Calculated properties

[optB88-vdW//r2SCAN+rVV10] clean Ru(0001), reaction Hf(NMe2)4 → C8H23HfN4* + H* (by C-H scission; Hf(NMe2)4 = tetrakis(dimethylamido)hafnium) at a full inhibitor layer of thiophene (bound by thiophene → C4H4S*; 2.5 per nm²), less one molecule per cell,, in-plane cell area 1.57 nm² (remark: not checked against measurements): transition-state energy (relative to the separated reactants) = -0.82 eV, activation barrier (from the adsorbed state) = 0.53 eV, shift of the transition-state energy by the inhibitor (inhibited less uninhibited surface, each at its best site) = 1.91 eV, reaction energy (from the separated reactants to the adsorbed products) = -1.63 eV
[HSE06 ΔSCF on r2SCAN+rVV10 geometries] α-cristobalite SiO2(101) with 4.9 Q³ silanols/nm², O atom (in C2H8AlHfO3; bonded to H, Al and Hf) of the adsorbed product of the step Hf-O-H* + AlMe3 → Hf-O-AlMe2* + CH4 (earlier: HfCl4 binds at O-H and loses Cl as HCl, then H2O replaces the grafted group's Cl with OH, releasing HCl (three times)), areal coverage of 0.61 per square nanometer (remark: its lab check passed, but had no case like this; the product may have lower forms): core-level O 1s binding energy (from the vacuum level of the adsorbate-free surface, calibrated to one measured line) = 538.80 eV, core-level O 1s binding-energy shift (relative to the substrate's own line) = 0.85 eV
[r2SCAN ΔSCF] a-InGaZnO4 at a low density of 4.75 g/cm³, O atom (neighbours Zn at 1.86 Å (which has 3 O), Zn at 1.93 Å (4 O), In at 2.05 Å (5 O)), quenched sample no. 1, free of defects (remark: not checked against measurements; a learned potential made the glass): core-level O 1s binding-energy shift (relative to its element's mean in the defect-free film) = -0.14 eV